Simulation summary

Compound & Space group & Theory & Result \\
\hline
As2 Mg1 Ra2 & No. 72 & r2SCAN+rVV10 & atomic volume 34 A^3/atom \\
Zr6AuGa & Pm-3 & r2SCAN & average net Bader charge per Zr atom 0.66 e; average net Bader charge per Au atom -2.36 e; average net Bader charge per Ga atom -1.63 e \\
Al4 Rh1 Ru3 & No. 139 & r2SCAN & 400–700 nm absorption cross section per volume of a sphere in water in the small-particle limit 22 μm²/μm³; 700–1350 nm absorption cross section per volume of a sphere in water in the small-particle limit 8.4 μm²/μm³ \\
Cs2 Cu3 F12 Ti1 & No. 14 & r2SCAN & Pugh ratio (K/G) 1.65; longitudinal sound velocity v$_{L}$ 3.70 km s⁻¹; sound velocity v$_{T}$ (shear mode) 2.14 km s⁻¹; average sound speed v$_{avg}$ 2.38 km s⁻¹; θ$_{Debye}$ 282 K; minimal lattice thermal conductivity (k$_{min}$) 0.71 W/m·K \\
Ag5 Mg4 & No. 193 & r2SCAN & ⟨ε$_{2}$^inter⟩ (800–2500 nm) 30 \\
KPaO2S & P4mm & HSE06 & calculated direct band gap 3.86 eV; calculated E$_{g}$^SOC 3.24 eV; calculated minimum direct band gap with spin-orbit coupling 3.61 eV \\
SrCuSi & P63/mmc & r2SCAN & bulk modulus K 63 GPa \\
Cr2 Ir5 V1 & No. 71 & r2SCAN & net magnetization 0.1 μB per atom \\
Zr2CoAs & Amm2 & r2SCAN & As NQCC (absolute value) 22.6 MHz; highest nuclear quadrupole resonance frequency of arsenic 12.0 MHz \\
In1 Pd3 Pt4 & No. 12 & r2SCAN & real part of the dielectric constant at a wavelength of 633 nm -16; ε″(633 nm) 21 \\
ScHfN & P3m1 & r2SCAN & Hf NQCC (absolute value) 772 MHz; highest nuclear quadrupole resonance frequency of hafnium 165 MHz; electric field gradient (EFG) V$_{zz}$ at nitrogen nuclei -0.13 ×10²¹ V/m²; nitrogen electric field gradient (EFG) asymmetry parameter 0.00; N NQCC (absolute value) 0.065 MHz; highest nuclear quadrupole resonance frequency of nitrogen 0.049 MHz \\
Ag5PTe6 & C2/m & r2SCAN+rVV10 & g(E$_{F}$) 0.48 per eV per atom \\
Ag1 Cl6 Cu2 Pd1 & No. 148 & r2SCAN+rVV10 & net magnetization 0.1 μB per atom \\
Cd1 Rb1 Se3 Sm1 & No. 63 & r2SCAN+rVV10 & minimum cadmium–selenium bond distance d$_{min}$ 2.60 angstrom; minimum samarium–selenium bond distance d$_{min}$ 2.95 angstrom; minimum rubidium–selenium bond distance d$_{min}$ 3.44 angstrom \\
Cu3 La1 Rh2 & No. 191 & r2SCAN & E$_{form}$ -0.3 eV per atom \\
Ti3GeN2 & P63/mmc & r2SCAN & per-atom electron population of the occupied Ti(3d) states 2.7; normalized first moment of the occupied Ti 3d projected density of states about E$_{F}$ -3.21 eV; per-atom electron population of the occupied Ge(4s) states 1.4; normalized first moment of the occupied Ge 4s projected density of states about E$_{F}$ -9.18 eV; per-atom electron population of the occupied Ge(4p) states 2.9; normalized first moment of the occupied Ge 4p projected density of states about E$_{F}$ -3.80 eV \\